Crystal & Space group & Case & Theory & Remark & Surface energy per unit area [J/m^2] & experiment \\
\hline
FeCo$_2$Ni$_2$ (100) & C2/m, #12 & 10.6 Å thick & MACE-MPA-0 (machine-learned potential) & - & 2.41 & - \\
PdNiBi$_2$ (10-10) & P-3m1, #164 & 3.7 Å thick & PET-OMat-S (machine-learned potential) & - & 0.57 & - \\
W$_3$Ge$_2$Si$_4$ (100) & C2/m, #12 & 17.8 Å thick & MACE-MPA-0 (machine-learned potential) & - & 1.89 & - \\
Na$_5$LiC$_6$ (010) & Imm2, #44 & 6.1 Å thick & WC & doubtful: it includes the strain energy of another functional's geometry & 0.46 & - \\
HfWO$_4$ (010) & Cmmm, #65 & 10.4 Å thick & DFT (r2SCAN) & - & 1.06 & - \\
TiVSi$_4$ (001) & P2/c, #13 & 5.8 Å thick & MACE-MPA-0 (machine-learned potential) & - & 1.89 & - \\
CrNbC$_2$ (11-20) & P-6m2, #187 & 4.4 Å thick & PET-MAD-S 1.6 (machine-learned potential) & - & 2.99 & - \\
WC-type niobium(III) nitride (11-20) & - & 8.9 Å thick & DFT (r2SCAN) & doubtful: it includes the strain energy of another functional's geometry & 3.17 & - \\
MnZn & Pm-3m & (110) surface, 4.2 Å film & DFT-PBEsol & - & 1.85 & - \\
HfPtS$_2$Se$_2$ (110) & Imm2, #44 & 15.8 Å thick & BLYP & doubtful: it includes the strain energy of another functional's geometry & 0.28 & - \\
C54 titanium disilicide (001) & - & 10.7 Å thick & PET-MAD-S 1.6 (machine-learned potential) & - & 1.95 & - \\
LiNb$_2$O$_5$ (010) & Pmmn, #59 & 6.1 Å thick & DFT-PBE & doubtful: it includes the strain energy of another functional's geometry & 0.65 & - \\
wurtzite zinc telluride (11-20) & P6$_3$mc, #186 & 6.4 Å thick & AM05 & - & 0.29 & ZnTe (F-43m): surface energy 0.56 J/m² ((110) face, fracture energy, fracture experiments) \\
hexagonal La2O2S & P-3m1 & (11-20) surface, 6.0 Å film & WC & doubtful: it includes the strain energy of another functional's geometry & 1.12 & - \\
MgZnSSe (11-20) & P3m1, #156 & 10.1 Å thick & revPBE+D3(BJ) & doubtful: it includes the strain energy of another functional's geometry & 0.60 & - \\
CSi$_3$ (11-20) & P3m1, #156 & 10.1 Å thick & DFT-PBE & doubtful: it includes the strain energy of another functional's geometry & 0.46 & - \\
chalcopyrite copper indium disulfide (110) & - & 5.9 Å thick & DFT-PBE & - & 0.39 & - \\
Zr$_2$TiC$_3$ (001) & Immm, #71 & 4.9 Å thick & DFT-PBEsol & doubtful: it includes the strain energy of another functional's geometry & 3.51 & - \\
FeB-type hafnium monosilicide (010) & Pnma, #62 & 7.5 Å thick & rev-vdW-DF2 & doubtful: it includes the strain energy of another functional's geometry & 2.16 & - \\
Sr2H3I & P-3m1 & (11-20) surface, 6.4 Å film & DFT (r2SCAN) & doubtful: it includes the strain energy of another functional's geometry & 0.48 & - \\
BaSrSi$_4$ (100) & I-4m2, #119 & 4.5 Å thick & PET-OMAD-S (machine-learned potential) & - & 0.73 & - \\
Sr4As2O & I4/mmm & (100) surface, 9.7 Å film & MACE-MPA-0 (machine-learned potential) & - & 0.59 & - \\
TiRe & Cmmm & (010) surface, 13.7 Å film & PET-OMAD-S (machine-learned potential) & - & 2.60 & - \\
Mg$_3$ZnO$_4$ (11-20) & R-3m, #166 & 4.5 Å thick & SevenNet-0 (machine-learned potential) & - & 2.13 & - \\
ilmenite CdTiO3 & R-3 & (10-11) surface, 13.0 Å film & DFT-PBEsol & - & 1.08 & - \\
Pb$_2$SSe (11-20) & R-3m, #166 & 8.5 Å thick & DFT-PBE & doubtful: it includes the strain energy of another functional's geometry & 0.24 & - \\
MgZnO$_2$ (11-20) & R3m, #160 & 8.1 Å thick & DFT-PBE & doubtful: it includes the strain energy of another functional's geometry & 1.19 & - \\
manganese aluminium boride MAB phase (100) & - & 7.2 Å thick & SevenNet-0 (machine-learned potential) & - & 2.50 & - \\
In3Al2As5 & R3m & (11-20) surface, 6.3 Å film & r2SCAN+rVV10 & doubtful: it includes the strain energy of another functional's geometry & 0.79 & - \\
SnGeO$_4$ (100) & Pmn2$_1$, #31 & 9.3 Å thick & PBEsol+D3(BJ) & doubtful: it includes the strain energy of another functional's geometry & 2.03 & - \\
NbMoAs$_2$ (010) & P2$_1$/m, #11 & 3.5 Å thick & DFT-PBE & - & 1.16 & - \\
red copper oxide (Cu$_2$O) & Pn-3m, #224 & (111) slab, 4.9 Å thick & DFT-PBEsol & - & 0.91 & - \\